Calculated properties

LDA gives GaAl2As3 (I-4m2) (+2.4% biaxial strain in the (110) plane, other dimensions held) a strain energy Es of 12.92 meV per atom and a mean in-plane normal stress in the tension-positive convention of 3.690 GPa.
GGA-PBEsol gives tetragonal B2AsN (P-4m2) (+1.5% biaxial strain in the (001) plane) a strain energy Es of 5.264 meV per atom and a mean in-plane normal stress in the tension-positive convention of 6.286 GPa.
r2SCAN+D3(BJ)-ATM predicts that monoclinic ZnCd2C3N6 (C2/m) (+2% biaxial strain in the (010) plane, other dimensions held) has a strain energy Es of 9.040 meV per atom and a mean in-plane normal stress in the tension-positive convention of 5.661 GPa.
PET-OMat-S (machine-learned potential) predicts that rock-salt indium monophosphide (-2.25% uniaxial strain along [111]) has a strain energy Es of 2.251 meV per atom and an applied uniaxial stress (σ > 0 for tension) of -1.532 GPa.
PBEsol+D3(BJ) predicts that tetragonal RbMg4P2As (P4/mmm) (+2.4% uniaxial strain along [100]) has a strain energy Es of 3.782 meV per atom and an applied uniaxial stress (σ > 0 for tension) of 2.105 GPa.
r²SCAN gives MgBi2O6 (P42/mnm) (+3% uniaxial strain along [001]) a strain energy Es of 7.326 meV per atom and an applied uniaxial stress (σ > 0 for tension) of 6.012 GPa.
rigid-ion Morse (force field) gives TiO2(B) (C2/m) (+0.75% shear strain between [001] and [010]) (remark: doubtful: it relaxed to a cell whose proportions differ from the given one's by over 8%) a strain energy Es of 0.193 meV per atom and a shear stress τ of 0.656 GPa.
PET-MAD-S 1.6+D3(BJ) (machine-learned potential) gives rhombohedral stannic sulfide (R-3m) (-0.8% biaxial strain in the (0001) plane) a strain energy Es of 1.543 meV per atom and a mean in-plane normal stress in the tension-positive convention of -1.365 GPa.
MS0 gives ScAlN2 (P3m1) (-2.4% biaxial strain in the (0001) plane, other dimensions held) a strain energy Es of 19.08 meV per atom and a mean in-plane normal stress in the tension-positive convention of -9.958 GPa.
LDA gives trigonal ordered Sc0.25Ga0.5Al0.25N (P3m1) (-3% biaxial strain in the (0001) plane) a strain energy Es of 25.80 meV per atom and a mean in-plane normal stress in the tension-positive convention of -12.30 GPa.
r2SCAN+rVV10 predicts that tetragonal K2LiScI2Br4 (I4/m) (+1.5% biaxial strain in the (110) plane) has a strain energy Es of 1.677 meV per atom and a mean in-plane normal stress in the tension-positive convention of 0.553 GPa.
r²SCAN predicts that tetragonal Si2CGe (I-42d) (-1.5% biaxial strain in the (001) plane) has a strain energy Es of 5.672 meV per atom and a mean in-plane normal stress in the tension-positive convention of -4.083 GPa.
GFN1-xTB (tight binding) gives rock-salt titanium(III) nitride (Fm-3m) (+2.4% biaxial strain in the (111) plane, other dimensions held) a strain energy Es of 18.43 meV per atom and a mean in-plane normal stress in the tension-positive convention of 11.54 GPa.
GFN1-xTB (tight binding) predicts that tetragonal ordered AlP0.25As0.5Sb0.25 (P-42m) (+1.2% uniaxial strain along [110]) has a strain energy Es of 0.513 meV per atom and an applied uniaxial stress (σ > 0 for tension) of 0.630 GPa.
PET-MAD-S 1.6 (machine-learned potential) predicts that Au (Fm-3m) (+3% uniaxial strain along [001], other dimensions held) has a strain energy Es of 6.816 meV per atom and an applied uniaxial stress (σ > 0 for tension) of 4.014 GPa.
GGA-PBEsol gives α-gallium sesquioxide (+1% biaxial strain in the (10-10) plane) a strain energy Es of 2.010 meV per atom and a mean in-plane normal stress in the tension-positive convention of 3.548 GPa.
r2SCAN+D3(BJ) gives monoclinic AuPS2 (Cm) (+2.4% uniaxial strain along [001]) a strain energy Es of 1.990 meV per atom and an applied uniaxial stress (σ > 0 for tension) of 1.242 GPa.
PET-OMat-S (machine-learned potential) gives L1₂-ordered Pt3Ag (-1% uniaxial strain along [110]) a strain energy Es of 0.872 meV per atom and an applied uniaxial stress (σ > 0 for tension) of -1.789 GPa.
GGA-PBEsol gives cubic KSrRhH6 (F-43m) (+2% biaxial strain in the (110) plane) a strain energy Es of 2.058 meV per atom and a mean in-plane normal stress in the tension-positive convention of 1.288 GPa.
r²SCAN predicts that tetragonal anhydrous magnesium sulfate (I-4) (+1% uniaxial strain along [001]) has a strain energy Es of 0.049 meV per atom and an applied uniaxial stress (σ > 0 for tension) of 0.174 GPa.
r²SCAN predicts that orthorhombic indium(II) sulfide (Pnnm) (-1.6% biaxial strain in the (001) plane) has a strain energy Es of 3.835 meV per atom and a mean in-plane normal stress in the tension-positive convention of -1.569 GPa.
optB88-vdW gives tetragonal magnesium boronitride (P4/mmm) (+1.6% biaxial strain in the (001) plane, other dimensions held) a strain energy Es of 4.392 meV per atom and a mean in-plane normal stress in the tension-positive convention of 4.031 GPa.
r²SCAN predicts that β-HfMo2O8 (C2/c) (-1% biaxial strain in the (001) plane) has a strain energy Es of 1.729 meV per atom and a mean in-plane normal stress in the tension-positive convention of -2.189 GPa.
GGA-PBEsol predicts that Ag3NbS2TeSe (Cm) (+2% biaxial strain in the (001) plane) has a strain energy Es of 4.430 meV per atom and a mean in-plane normal stress in the tension-positive convention of 1.235 GPa.